Computed values

Compound & Case & Method & Remark & ΔE relative to AbbA BaaB stacking [meV per unit cell] & Vertical separation between the closest atomic planes of neighboring layers [Å] \\
\hline
bilayer GaSe-structure In$_{2}$SSe in AbbA CbbC stacking with Se faces meeting at the interface (S-In-In-Se below, Se-In-In-S above) & stacking sequence read from the bottom up, capital letters denote anions & optB86b-vdW & not checked against measurements; sensitive to the choice of valence shells & -2.87 & 3.008 \\